ScTaS4 [C2/m, no. 12]
functional: HSE06
theoretical monolayer band gap: 0.83 eV

Sr5Ge2N6 [C2/c], Al on Ge's site
functional: HSE06
(0/-1) level relative to the valence band maximum: 0.63 eV
(0/-1) level's depth below the conduction band minimum: 1.88 eV

RuMo2S4(001) slab [P-1, no. 2], outermost layer S, subsurface S and Ru
functional: r²SCAN
directionally averaged tensile surface stress: 0.2 N/m

IrSbAs [P21/c, no. 14], Ge_As, optimal growth conditions for forming the defect
functional: r2SCAN with HSE06 band edges
formation energy with the Fermi level at midgap: -0.10 eV